Formula  Symmetry  Method  Plasma frequency ω_p [eV]  Root-mean-square Fermi velocity [×10⁵ m/s]  Resistivity–mean free path product (ρλ) [×10⁻¹⁶ Ω m²]  Minimum plasma frequency [eV]  Maximum plasma energy ħω_p [eV]  Resistivity × MFP along the best axis [×10⁻¹⁶ Ω m²]
Ta2IrTe6  C2/m  r2SCAN+rVV10  2.81  4.29  28.0  1.66  4.00  14.1